Calculated properties

compound	space group	lab value	functional	heat of formation [eV atom⁻¹]
indium monosulfide	#91	InS (Pnnm): formation enthalpy = -32 kcal/mol, or -0.694 eV/atom (298 K)	r²SCAN+rVV10	-0.69
Cu₂WTe₄	#111	-	r²SCAN+rVV10	-0.04